A surface Ir atom (bonded to 9 Ir, and to Cl of the adsorbate; 1.2 Å below the adsorbate-free surface's top heavy atom; one of 2 alike) beside intact adsorbed SnCl4 on (111) surface of iridium with 25% of its fcc hollows occupied by oxygen in a 2×2 superstructure (coverage 0.98 per nm²) was studied in RPBE ΔSCF on r2SCAN+rVV10 geometries (remark: its lab check passed, but had no case like this; at best metastable, as a reacted form is lower), where its binding energy of the Ir 4f7/2 photoemission line (zero at the Fermi level, calibrated using one measured line) equals 60.49 eV and its Ir 4f7/2 BE shift from the substrate signal equals -0.32 eV.